Formula, Case, Method, Remark, Result
gaseous AlCl(OEt), name: chloro(ethoxo)aluminium, ωB97M-V//ωB97X-D3(BJ), -, Al 3s character of the added electron's orbital in the geometry-optimised anion 54 %; Al 3p character of the added electron's orbital in the geometry-optimised anion 24 %; Cl 3p character of the added electron's orbital in the geometry-optimised anion 12 %; proportion of the added electron's orbital lying outside the occupied shells of the free atoms at the optimized anion geometry 5 %; rms radius of the anion orbital holding the extra electron after geometry relaxation 1.9 angstrom
gaseous AlCl2(StBu), name: (tert-butanethiolato)dichloroaluminium, ωB97M-V//ωB97X-D3(BJ), -, Al 3s character of the added electron's orbital in the geometry-optimised anion 34 %; Al 3p character of the added electron's orbital in the geometry-optimised anion 29 %; Cl 3p character of the added electron's orbital in the geometry-optimised anion 14 %; S 3p character of the added electron's orbital in the geometry-optimised anion 12 %; proportion of the added electron's orbital lying outside the occupied shells of the free atoms at the optimized anion geometry 10 %; rms radius of the anion orbital holding the extra electron after geometry relaxation 2.1 angstrom
gaseous Al(NEtMe)2, name: bis(ethylmethylamido)aluminium, ωB97M-V//ωB97X-D3(BJ), -, Al 3s character of the added electron's orbital in the geometry-optimised anion 41 %; Al 3p character of the added electron's orbital in the geometry-optimised anion 34 %; N 2p character of the added electron's orbital in the geometry-optimised anion 10 %; proportion of the added electron's orbital lying outside the occupied shells of the free atoms at the optimized anion geometry 5 %; rms radius of the anion orbital holding the extra electron after geometry relaxation 2.1 angstrom
gaseous Al(OH)2, name: dihydroxoaluminium, ωB97M-V//ωB97X-D3(BJ), -, Al 3s character of the added electron's orbital in the geometry-optimised anion 52 %; Al 3p character of the added electron's orbital in the geometry-optimised anion 22 %; O 2p character of the added electron's orbital in the geometry-optimised anion 12 %; proportion of the added electron's orbital lying outside the occupied shells of the free atoms at the optimized anion geometry 9 %; rms radius of the anion orbital holding the extra electron after geometry relaxation 2.0 angstrom
gaseous AlCl2(NMe2), name: dichloro(dimethylamido)aluminium, ωB97M-V//ωB97X-D3(BJ), -, Al 3s character of the added electron's orbital in the geometry-optimised anion 32 %; Al 3p character of the added electron's orbital in the geometry-optimised anion 32 %; Cl 3p character of the added electron's orbital in the geometry-optimised anion 14 %; N 2p character of the added electron's orbital in the geometry-optimised anion 9 %; proportion of the added electron's orbital lying outside the occupied shells of the free atoms at the optimized anion geometry 9 %; rms radius of the anion orbital holding the extra electron after geometry relaxation 2.2 angstrom
gaseous AlPhCl, name: chloro(phenyl)aluminium, ωB97M-V//ωB97X-D3(BJ), -, Al 3s character of the added electron's orbital in the geometry-optimised anion 41 %; Al 3p character of the added electron's orbital in the geometry-optimised anion 31 %; C 2p character of the added electron's orbital in the geometry-optimised anion 10 %; Cl 3p character of the added electron's orbital in the geometry-optimised anion 7 %; proportion of the added electron's orbital lying outside the occupied shells of the free atoms at the optimized anion geometry 6 %; rms radius of the anion orbital holding the extra electron after geometry relaxation 2.0 angstrom
gaseous AlCl2, name: aluminium dichloride, ωB97M-V//ωB97X-D3(BJ), -, Al 3s character of the added electron's orbital in the geometry-optimised anion 54 %; Cl 3p character of the added electron's orbital in the geometry-optimised anion 23 %; Al 3p character of the added electron's orbital in the geometry-optimised anion 18 %; proportion of the added electron's orbital lying outside the occupied shells of the free atoms at the optimized anion geometry 5 %; rms radius of the anion orbital holding the extra electron after geometry relaxation 2.0 angstrom
gaseous Al(SH)2, name: bis(sulfanyl)aluminium, ωB97M-V//ωB97X-D3(BJ), -, Al 3s character of the added electron's orbital in the geometry-optimised anion 45 %; S 3p character of the added electron's orbital in the geometry-optimised anion 25 %; Al 3p character of the added electron's orbital in the geometry-optimised anion 24 %; proportion of the added electron's orbital lying outside the occupied shells of the free atoms at the optimized anion geometry 6 %; rms radius of the anion orbital holding the extra electron after geometry relaxation 2.2 angstrom
gaseous Al(allyl)2, name: bis(allyl)aluminium, ωB97M-V//ωB97X-D3(BJ), -, Al 3s character of the added electron's orbital in the geometry-optimised anion 36 %; Al 3p character of the added electron's orbital in the geometry-optimised anion 32 %; C 2p character of the added electron's orbital in the geometry-optimised anion 23 %; proportion of the added electron's orbital lying outside the occupied shells of the free atoms at the optimized anion geometry 4 %; rms radius of the anion orbital holding the extra electron after geometry relaxation 2.2 angstrom
gaseous AlCl2(dmae), name: dichloro(2-dimethylaminoethoxo)aluminium, ωB97M-V//ωB97X-D3(BJ), the ion is at best metastable, Al 3s character of the added electron's orbital in the geometry-optimised anion 34 %; Al 3p character of the added electron's orbital in the geometry-optimised anion 29 %; Cl 3p character of the added electron's orbital in the geometry-optimised anion 14 %; proportion of the added electron's orbital lying outside the occupied shells of the free atoms at the optimized anion geometry 10 %; rms radius of the anion orbital holding the extra electron after geometry relaxation 2.1 angstrom
gaseous AlBr3, name: aluminium tribromide, ωB97M-V//ωB97X-D3(BJ), -, Al 3s character of the added electron's orbital in the geometry-optimised anion 36 %; Br 4p character of the added electron's orbital in the geometry-optimised anion 29 %; Al 3p character of the added electron's orbital in the geometry-optimised anion 26 %; proportion of the added electron's orbital lying outside the occupied shells of the free atoms at the optimized anion geometry 8 %; rms radius of the anion orbital holding the extra electron after geometry relaxation 2.2 angstrom